Computed values

the (100) tetragonal CaMnC surface (P4$_{2}$/nnm) was studied in RPBE (remark: on the second side of (100), nearest to Mn), where its RPBE energy barrier for dissociative chemisorption of N$_{2}$(g) equals 0.09 eV.